Eu₃O₈Ta₂ in I4₁/a, tetragonal was studied in DFT (r2SCAN), where its volume equals 14.2 Å³/atom.
BrF₃O₄Sb₄ in Pc, monoclinic (gap: G0W0, wavelength: 193, period: 100, width: 30, height: 150) was studied in Meep, on r2SCAN+rVV10 with the gap of G0W0 from r2SCAN, where its wire-grid extinction ratio at 193 nm equals 35.8 dB and its wire-grid transmittance at 193 nm equals 24 %.
the C₃Nb₂Tc₂(101) surface in C2/m, monoclinic was studied in DFT-PBEsol, where its surface energy equals 2.17 J/m2.
Within phonons alone in r2SCAN, at 300 K, BBeZr in P6₃/mmc, hexagonal is found to have a mean free path of electrons at 300 K in r2SCAN of 7.5 nm.
Within Boltzmann equation in r2SCAN, Rb2ZnAlAs2Br in P3m1 is found to have a share of the lattice thermal conductivity that is tunnelling between modes at 300 K by the Boltzmann equation in r2SCAN of 6.28 %, a ratio of the best direction's lattice thermal conductivity to the worst's at 300 K by the Boltzmann equation in r2SCAN of 2.22, a lattice thermal conductivity in its worst direction at 300 K by the Boltzmann equation in r2SCAN of 0.98 W/(m K), a mean width of the phonons, as a share of their frequency, in r2SCAN at 300 K of 2.4 % and a mean lattice thermal conductivity at 300 K by the Boltzmann equation in r2SCAN of 1.78 W/(m K).
Within r2SCAN+U, MnO₄Pb₂ in P4₂/mbc, tetragonal is found to have a calculated least direct gap of 1.25 eV.
Within AMSET (r2SCAN's bands fitted to HSE06's, with spin-orbit coupling), CdGa₂O₄ spinel (temperature: 300, bands: hse06, carriers: electrons, doping: 19) is found to have a mobility of electrons at 300 K by AMSET of 302 cm²/(V s), a mobility of electrons at 300 K by AMSET along the second-best axis of 302 cm²/(V s), a share of polar phonons in the pure crystal's scattering of electrons at 300 K of 97 %, a rate at which polar phonons scatter electrons in the pure crystal at 300 K of 21.7 per ps, a mobility with 10¹⁹ electrons per cm³ at 300 K by AMSET of 178 cm²/(V s) and a conductivity with 10¹⁹ electrons per cm³ at 300 K by AMSET of 285 S/cm.
BiO₆SrTi₂ in Fm-3m, cubic was studied in r2SCAN, from the optical spectrum, where its plasma energy of the free electrons equals 3.76 eV.
La₈Mg₂N₉ in R-3m, rhombohedral was studied in r2SCAN, with independent particles, where its film's extinction coefficient k at 193 nm equals 1.36 and its film's refractive index n at 193 nm equals 2.28.
Within r2SCAN+rVV10, Al₃CaF₁₂NO₂ in C2/m, monoclinic is found to have a volume of 13.8 Å³/atom.
Within DFT (r2SCAN), Ga₂In₅N₇ in P3₁, trigonal (temperature: 300) is found to have a lattice thermal conductivity along c at 300 K by the Boltzmann equation in r2SCAN of 39.11 W/(m K).
CdInO₄Sc in Pnma, orthorhombic was studied in an independent-particle absorption spectrum (r2SCAN, shifted to HSE06's gap), where its long-wave birefringence by independent particles equals 0.085, its spread of the onset of absorption between polarisations equals 0.45 eV, its long-wave refractive index by independent particles equals 2.09, its electronic permittivity by independent particles equals 4.35, its absorption coefficient at 589 nm equals 0.00 per μm and its birefringence at 589 nm, if that lies below the direct gap equals 0.085.